Computed values

With harmonic transition-state theory on optB88-vdW//rev-vdW-DF2, we obtain for the bond-breaking step N2O* → N2* + oxygen adatom on iridium (111) with a preadsorbed CH2CHCH2 density of 2.9 nm⁻² (surface cell area 1.03 nm²) (remark: the same calculation in rev-vdW-DF2 missed its lab check on clean surfaces' barriers) a log10 of the forward rate constant in s⁻¹ (200 °C) of 13.0, a log10 of the forward rate constant in s⁻¹ (300 °C) of 13.1, a log10 of the forward rate constant in s⁻¹ (400 °C) of 13.1, a log10 of the backward rate constant in s⁻¹ (300 °C, per site at unit coverages) of -4.4 and a log10 of the reaction probability per collision from the gas (300 °C, if the layer doesn't block it) of 0.0. With harmonic transition-state theory on RPBE//rev-vdW-DF2, we obtain for the reaction Ru(acac)3* → Ru(CH3C(O)CHC(CH2)O)(acac)2* + H* on Ru(10-15) precovered with 4.1 CH3 per nm² (1.69 nm² cell, acac: acetylacetonate) (remark: may be too fast, as any rise to the separated fragments isn't counted; the reactant is unbound in this method, so this means little) a log10 of the forward rate constant in s⁻¹ (200 °C) of 1.7, a log10 of the forward rate constant in s⁻¹ (300 °C) of 3.5 and a log10 of the forward rate constant in s⁻¹ (400 °C) of 4.8. Calculations on the elementary step cyclo[C(CH)CHCHCHCH]* + O* -> cyclo[C(C)CHCHCHCH]* + OH* on the Rh(100) surface with harmonic transition-state theory on r2SCAN+rVV10//rev-vdW-DF2 (remark: the same calculation in rev-vdW-DF2 missed its lab check on barriers) yield a log10 of the forward rate constant in s⁻¹ (200 °C, per site at unit coverages) of 1.2, a log10 of the forward rate constant in s⁻¹ (300 °C, per site at unit coverages) of 3.2, a log10 of the forward rate constant in s⁻¹ (400 °C, per site at unit coverages) of 4.6 and a log10 of the backward rate constant in s⁻¹ (300 °C, per site at unit coverages) of 2.1. With harmonic transition-state theory on RPBE//rev-vdW-DF2, we obtain for the bond-breaking step N2H4* → NH2NH* + hydrogen adatom on molybdenum (321) with a preadsorbed (CH3)3CN density of 3.0 nm⁻² (surface cell area 1.67 nm²) (remark: the layer has a lower arrangement that the search missed; the search may have missed a lower arrangement of the layer) a log10 of the forward rate constant in s⁻¹ (200 °C) of 8.6, a log10 of the forward rate constant in s⁻¹ (300 °C) of 9.5 and a log10 of the forward rate constant in s⁻¹ (400 °C) of 10.1.